DFT results

crystal	symmetry	functional	result
CaFe$_{2}$Al$_{10}$	#63	DFT-r2SCAN	field gradient Vzz (Ca) -0.15 ×10²¹ V/m²; field gradient's asymmetry (Ca) 0.99; quadrupole coupling size (Ca) 0.148 MHz; highest NQR line (Ca) 0.028 MHz; field gradient Vzz (Fe) -1.99 ×10²¹ V/m²; field gradient's asymmetry (Fe) 0.91
V$_{3}$Cr$_{2}$Ga	#123	DFT-r2SCAN	field gradient Vzz (Cr) 1.42 ×10²¹ V/m²; field gradient's asymmetry (Cr) 0.00; quadrupole coupling size (Cr) 5.14 MHz; highest NQR line (Cr) 2.57 MHz; field gradient Vzz (Ga) -4.35 ×10²¹ V/m²; field gradient's asymmetry (Ga) 0.00
C6H2N10O10	P21/c	r2SCAN+rVV10	field gradient Vzz (H) 2.52 ×10²¹ V/m²; field gradient's asymmetry (H) 0.02; quadrupole coupling size (H) 0.174 MHz; highest NQR line (H) 0.131 MHz
TmAlSi	#63	DFT-r2SCAN	field gradient Vzz (Al) -1.68 ×10²¹ V/m²; field gradient's asymmetry (Al) 0.37; quadrupole coupling size (Al) 5.96 MHz; highest NQR line (Al) 1.74 MHz; field gradient Vzz (Si) -1.95 ×10²¹ V/m²; field gradient's asymmetry (Si) 0.96
CaPt$_{5}$P	#123	DFT-r2SCAN	field gradient Vzz (Ca) -0.16 ×10²¹ V/m²; field gradient's asymmetry (Ca) 0.00; quadrupole coupling size (Ca) 0.161 MHz; highest NQR line (Ca) 0.034 MHz; field gradient Vzz (P) 1.35 ×10²¹ V/m²; field gradient's asymmetry (P) 0.00
ScRhPdGa	#119	DFT-r2SCAN	field gradient Vzz (Pd) 3.30 ×10²¹ V/m²; field gradient's asymmetry (Pd) 0.00; quadrupole coupling size (Pd) 52.7 MHz; highest NQR line (Pd) 15.8 MHz; field gradient Vzz (Ga) -1.11 ×10²¹ V/m²; field gradient's asymmetry (Ga) 0.00
YNi3Al2	P6/mmm	DFT-r2SCAN	field gradient Vzz (Y) 1.82 ×10²¹ V/m²; field gradient's asymmetry (Y) 0.00; field gradient Vzz (Ni) 1.41 ×10²¹ V/m²; field gradient's asymmetry (Ni) 0.65; quadrupole coupling size (Ni) 5.53 MHz; highest NQR line (Ni) 2.95 MHz
La$_{2}$CoGe$_{3}$	#191	DFT-r2SCAN	field gradient Vzz (Co) -8.14 ×10²¹ V/m²; field gradient's asymmetry (Co) 0.54; quadrupole coupling size (Co) 82.6 MHz; highest NQR line (Co) 17.2 MHz; field gradient Vzz (Ge) 9.12 ×10²¹ V/m²; field gradient's asymmetry (Ge) 0.18
Ca$_{2}$Zn$_{3}$Ga$_{4}$Sn	#115	DFT-r2SCAN	field gradient Vzz (Ca) 1.14 ×10²¹ V/m²; field gradient's asymmetry (Ca) 0.46; quadrupole coupling size (Ca) 1.13 MHz; highest NQR line (Ca) 0.236 MHz; field gradient Vzz (Sn) -7.35 ×10²¹ V/m²; field gradient's asymmetry (Sn) 0.00
SrRhSn$_{4}$	#63	DFT-r2SCAN	field gradient Vzz (Sr) 2.09 ×10²¹ V/m²; field gradient's asymmetry (Sr) 0.48; quadrupole coupling size (Sr) 15.4 MHz; highest NQR line (Sr) 2.52 MHz; field gradient Vzz (Rh) 2.54 ×10²¹ V/m²; field gradient's asymmetry (Rh) 0.09
Yb2SiS4	P21/m	DFT-r2SCAN	field gradient Vzz (Si) 0.48 ×10²¹ V/m²; field gradient's asymmetry (Si) 0.64
MnRh$_{3}$Al$_{2}$	#123	DFT-r2SCAN	field gradient Vzz (Mn) 0.57 ×10²¹ V/m²; field gradient's asymmetry (Mn) 0.00; quadrupole coupling size (Mn) 4.56 MHz; highest NQR line (Mn) 1.37 MHz; field gradient Vzz (Al) -0.17 ×10²¹ V/m²; field gradient's asymmetry (Al) 0.00